Compound  System  Functional  Lattice constant a [Å]  Height between the outermost atoms [Å]  Mean distance from the doped site to its 6 nearest neighbours [Å]  Change in area per atom [%]
Al$_2$GeI$_2$  Sb$_{\mathrm{Ge}}$ in a sheet, 1 of 7 replaced  DFT (PBE)  3.954  6.619  2.856  1.495